At the optB88-vdW//rev-vdW-DF2 level, the surface reaction CHCHCH* + O* ⟶ CHCHC* + OH* on the Rh(100) slab (remark: not checked against measurements) shows a reaction energy (each species adsorbed separately) of 0.30 eV.